| Crystal | System | Theory | Remark | BE(Mo 3d5/2) relative to the Fermi edge with single-line experimental calibration [eV] | Mo 3d5/2 binding energy shift relative to the substrate peak [eV] | Mo 3d5/2 initial-state shift vs. the substrate line [eV] | Core-hole screening contribution to the Mo 3d5/2 BE shift relative to the substrate signal [eV] |
|---|---|---|---|---|---|---|---|
| Mo(110) surface with a 1/2 ML (2×1) oxygen overlayer in threefold sites | surface Mo atom (bonded to O and 10 Mo, and to N of the adsorbate; 1.0 Å below the adsorbate-free surface's top heavy atom) beside the adsorbed product of the step SiMe3(NMe2) → SiMe3* + NMe2*, at a coverage of 0.89/nm² | r2SCAN ΔSCF on r2SCAN+rVV10 geometries | its lab check passed, but had no case like this; the product may have lower forms | 228.20 | 0.30 | 0.38 | -0.08 |